polar orthorhombic (Pca21) HfO2 with Sr on 3.12% of the cation sites and compensating vacancies on 1.56% of the O sites, (111) film at +2% biaxial strain, one quasi-random Hf31SrO63 cell, uniform polarization reversal through the tetragonal structure by LDA (remark: the same calculation in r2SCAN+rVV10 missed its lab check; the tetragonal structure is no minimum here, so the path may pass by others; real films switch at far lower fields) -> Ec,int from the path's maximum slope, forward direction 11.5 MV/cm, ideal coercive field from the steepest point of the switching energy profile, backward 9.4 MV/cm